First-principles data

compound	space group	case	theory	result
Mn3FeGe2	Amm2	double counting: fixed, bands: pbesol, kelvin: 600	PBEsol+DMFT at 600 K with a fixed double counting, paramagnetic	energy gap from paramagnetic DMFT 0.0 eV; largest long-time local moment (z component, paramagnetic DMFT) 3.28 Bohr magnetons; largest unscreened (instantaneous) local moment along one axis within DMFT 3.49 Bohr magnetons
Ag4Bi2O5	Pnna	-	HSE06	computed lowest direct bandgap 2.91 eV
barium orthovanadate	R-3m	-	r2SCAN	shear modulus 35.1 GPa; modulus of elasticity in tension 91.7 GPa
VFeSb	F-43m	-	r2SCAN	net magnetic moment μ 0.00 μB per atom
calcium selenite	P21	-	r2SCAN	formation energy per atom -2.02 eV atom⁻¹
Ti4MoC5	R-3m	-	PBEsol+DMFT at 600 K with a fixed double counting, paramagnetic	energy gap from paramagnetic DMFT 0.0 eV; DMFT quasiparticle mass enhancement m*/m_b 1.07; electronic specific heat coefficient γ per formula unit from dynamical mean-field theory 5.5 mJ/(mol K²); DMFT instantaneous local magnetic moment 1.729 Bohr magnetons; DMFT persistent local moment 0.07 Bohr magnetons
Ba3PbCl8	I4/mmm	-	HSE06	computed band-gap energy 5.49 eV
Mo3Si4	I4/mmm	-	r2SCAN	formation energy per atom -0.20 eV atom⁻¹